Calculated properties

* Au7Bi [Fm-3m], neutral H interstitial, 32-atom cell, Au-rich: vdW-DF2 (remark: doubtful: it includes the strain energy of another functional's geometry) formation energy 1.4 eV
* NiAu3As8 [R-3], neutral Au vacancy, 24-atom cell, from the pure elements: rev-vdW-DF2 (remark: doubtful: it includes the strain energy of another functional's geometry) formation energy 1.3 eV